DFT results

Sn$_{2}$GeTeSe$_{3}$ (Cm)
functional: PET-OMAD-S (machine-learned potential)
ΔH$_{f}$: -0.27 eV atom⁻¹

BeCN$_{2}$ (I-42d), $\mathrm{Zn_{Be}}$ defect, substitution level 1/12
functional: HISS
theoretical maximum gap around the Fermi energy: 6.341 eV
theoretical occupied-unoccupied gap: 6.341 eV

Ca₂LaRuO₆ (Pc, no. 7), sulfur-on-oxygen substitution (site 4 of 6), 1-in-24 replacement
functional: r2SCAN
remark: not the ground state
total spin magnetic moment of the cell: 12 μ_B
maximum local spin moment: 1.796 μ_B

Mg$_{5}$Pt$_{2}$(001) surface (C2/c), 3.7 Å slab
functional: r2SCAN
surface energy γ: 1.07 J m-2

TaNb$_{4}$Se$_{2}$S$_{2}$(001) surface (C2/m), 6.9 Å slab
functional: HSE06
work function Φ: 3.53 eV

ScAgTiS$_{4}$ (Imma), $\mathrm{Ga_{Ti}}$ defect, substitution level 1/4
functional: rMS-RPBEl
remark: doubtful: it includes the strain energy of another functional's geometry
substitution energy E$_{sub}$: 3.29 eV

NbIn (I4/mmm)
functional: PBEsol
near-Fermi-level density of states (DOS, window half-width ≈ 0.4 eV): 0.628 states/eV per atom

V$_{12}$Co$_{3}$Pd (Fm-3)
functional: mBEEF
remark: doubtful: it includes the strain energy of another functional's geometry
ΔH$_{f}$: -0.20 eV atom⁻¹

Mo$_{3}$CoNi$_{2}$Si$_{3}$(100) surface (Imm2), 3.7 Å slab
functional: HSE06
near-Fermi-level density of states (DOS, window half-width ≈ 0.2 eV): 0.334 states/eV per atom

ScZr$_{9}$In$_{2}$ (P4/mmm), neutral $\mathrm{V_{Zr}}$ defect (site 3 of 4), 24-atom simulation cell
functional: LDA
near-Fermi-level density of states (DOS, window half-width ≈ 0.4 eV): 1.160 states/eV per atom

Sc6Ru5Ge (Immm)
functional: r2SCAN
unit cell dimension a: 4.516 angstrom
cell parameter along the b axis: 6.507 angstrom
unit cell dimension c: 13.56 angstrom

SrCa$_{2}$Ga$_{9}$ (R-3m)
functional: SG4
ΔH$_{f}$: -0.39 eV atom⁻¹